First-principles data

| Compound | Symmetry | System | Theory | Result |
|---|---|---|---|---|
| triclinic AuSb₂S₂ | P-1 | Ni replacing Au (Ni(Au)), 1/6 substitution | DFT (LDA) | density of states within about 0.4 eV of the Fermi energy 0.256 states/eV per atom |
| tetragonal AlZn₂BaGe | I4mm | - | DFT (r2SCAN) | density of states within about 0.2 eV of the Fermi energy 0.311 states/eV per atom |
| GaZr₂C MAX phase | - | - | SevenNet-0 (machine-learned potential) | lowest q = 0 optical phonon frequency ν_opt (minus sign if imaginary) 48.34 cm-1 |
| Zr2N2O | I4/mmm | - | DFT-PBEsol | bulk modulus B_0 157 GPa |